First-principles data

Q: What does transition-state theory on r2SCAN+rVV10 give for one Ar atom in hydrogenated silicon-rich silicon nitride (SRN, a-SiN:H, H atomic fraction 13%) represented by Si$_{52}$N$_{56}$H$_{16}$ (at one cell's bottleneck, in a ring of 6 Si and 4 N atoms, centred 1.04 Å from the nearest atom of the undisturbed glass, closest contact Ar to Si 2.35 Å) (remark: not checked against measurements; the glass is a bond-switching model; bonds of the glass change; uncertain by an order of magnitude or more; a real film may be far more permeable)?
A: The log₁₀ gas permeability in mol·m/(m²·s·Pa), that cell, dilute limit, 25 °C is -140.2, the log₁₀ gas permeability in mol·m/(m²·s·Pa), that cell, dilute limit, 200 °C is -93.6 and the log₁₀ gas permeability in mol·m/(m²·s·Pa), that cell, dilute limit, 400 °C is -70.0.